Q: What does r²SCAN+rVV10 give for ordered In0.5Al0.5N [R-3m]?
A: The computed E_gap is 2.49 eV.
As measured, In0.5Al0.5N (alloy, wurtzite, P63mc) has an optical gap of 2.56 eV (film, sputtered on sapphire, degenerate n-type 10^20-10^21 cm-3, Burstein-Moss shifted).

Q: What does MACE-MPA-0 (machine-learned potential) give for TiAgNiAl [P4mm] (remark: without LO-TO splitting)?
A: The highest phonon wavenumber at q = 0 (without LO–TO splitting) is 269 1/cm.

Task: estimate the MACE-MPA-0 (machine-learned potential) result for MoTiN2 [P-6m2] (lattice fixed to that of HfTiN2).
Answer: lowest optical-branch frequency at the BZ center (negative for an imaginary mode) -65.65 1/cm

Task: estimate the r2SCAN result for half-Heusler TiNiSn (at p = 7.5 GPa).
Answer: conduction-band effective mass 0.73 mₑ
Experimentally, TiNiSn (half-Heusler, F-43m) has an electron mass of 1.9 m_e (polycrystal, 1.3e+19 carriers per cm³, 298 K, density-of-states, derived from Seebeck coefficient and carrier density, minor Ti6Sn5 and Sn phases, Seebeck and Hall).